Simulation summary

Formula  Symmetry  Case  Theory  Remark  Result
PdCuZnAl  P4mm, No. 99  -  HISS  -  calculated bandgap 0.0 eV
CuB₂C₈N₈  -  P-on-N substitution (PN) (site 1 of 3) in a sheet, 1 in 8  PET-OMat-S (machine-learned potential)  -  substitution energy 1.5 eV
Pt2CuAl  I4/mmm  Sn substituting for Al, 1 in 8  DFT (r2SCAN)  -  a 4.015 angstrom; unit cell dimension c 6.938 angstrom; ⟨dNN⟩ (dopant site, 12-fold coordination) 2.764 angstrom; change in cell volume per atom 1.632 %
PdAl₅  I4/mcm, No. 140  neutral Pd vacancy defect (VPd), 48-atom cell, Al-rich  AM05  doubtful: it includes the strain energy of another functional's geometry  defect formation energy 1.5 eV
V₅W₄Cr (110)  P4/mmm, No. 123  4.3 Å film  DFT (r2SCAN)  -  WF 4.7 eV
LaRuAsO (100)  P4/nmm, No. 129  6.1 Å film  hybrid DFT (HSE06)  doubtful: it includes the strain energy of another functional's geometry  surface energy γ 1.5 J m-2
Al₃PSb₂  Pm, No. 6  neutral O interstitial (Oᵢ), 48-atom cell, from the pure elements  hybrid DFT (HSE06)  doubtful: it includes the strain energy of another functional's geometry  defect formation energy -2.7 eV
Sn₂NiF₆ (10-10)  P-3, No. 147  15.2 Å film  DFT (r2SCAN)  -  electron affinity χ 3.8 eV
InGaZnO₄  R3m, No. 160  Nb-on-In substitution (NbIn), 1 in 4  DFT-LDA  doubtful: the moment doesn't fit the electron count, so bands are partly filled on this k-mesh  total spin moment ms of the cell 1.31 μ_B; highest spin magnetic moment among all atomic sites 0.880 μ_B
Sc₄RuCo (100)  I422, No. 97  6.3 Å film  N12  -  density of states within about 0.2 eV of the Fermi energy 1.090 states/eV per atom
Y₄SiPTe₂  P2/m, No. 10  neutral Te-on-Si antisite (TeSi), 32-atom cell  DFT (PBEsol)  -  density of states within about 0.4 eV of the Fermi energy 0.320 states/eV per atom
Ni2In3  P-3m1  Au substituting for Ni, 1 in 12  DFT (r2SCAN)  -  substitution energy 0.2 eV
famatinite Cu₃SbS₄  -  N-on-S substitution (NS), 25% N  DFT (r2SCAN)  -  density of states within about 0.4 eV of the Fermi energy 0.502 states/eV per atom
YNi₂Zn₄ (100)  I4/mmm, No. 139  9.5 Å film  DFT (r2SCAN)  -  WF 4.1 eV
ScVAsPO₈  Cm, No. 8  -  DFT (r2SCAN)  -  magnetic moment 0.2 μB/atom
WS₃  Pm-3m, No. 221  -  DFT (PBEsol)  -  average volume per atom 25 A^3/atom